Compound	Symmetry	Method	C$_{11}$ [GPa]	C$_{12}$ [GPa]	C$_{13}$ [GPa]	C$_{33}$ [GPa]	C$_{44}$ [GPa]	C$_{66}$ [GPa]
BaCdPF	No. 129	r2SCAN meta-GGA	112	23.5	35.4	69.8	30.3	23.7